formula; symmetry; case; functional; result
BaGeIr(0 0 1); P2₁3, No. 198; film thickness 10.1 Å; rev-vdW-DF2; density of electronic states g(E) within roughly 0.2 eV on either side of the Fermi level 0.465 states/eV per atom
InSb₂Zr; Amm2, No. 38; -; SCAN+rVV10; "density of electronic states g(E) within roughly 0.2 eV on either side of the Fermi level 0.301 states/eV per atom; mean carrier speed at the Fermi energy 7.252 10⁵ m/s"